DFT results

Calculations on ordered In0.75Ga0.25P0.5As0.5 [Fmm2, no. 42] with SevenNet-0 (machine-learned potential) yield a mean atomic volume of 26.3 Å³ per atom.